Simulation summary

An O atom (of a hydroxyl; neighbours Ga at 1.91 Å (which has 5 O), In at 2.31 Å (3 O); H at 0.967 Å; 0.97 Å from the defect) at interstitial H (charge -1; as a hydroxyl; nearest metals Ga at 2.4 Å, In at 2.6 Å, Ga at 2.7 Å, Ga at 2.9 Å and Zn at 3.1 Å) in non-crystalline InGaZnO$_4$ formed by cooling at 3 kelvin per picosecond was studied in r2SCAN meta-GGA (remark: not checked against measurements; a learned potential made the glass; metals trap two of the electrons, and in HSE06 such forms are almost never as stable as charge +1; without the cell's charged background, about 0.2 eV higher per unit of positive charge; with the core hole its sign may differ), where its initial-state chemical shift of the O 1s binding energy from its mean in the defect-free film equals 0.09 eV and its initial-state contribution to the O 1s binding energy shift, referenced to the same atom with no defect present equals 0.29 eV.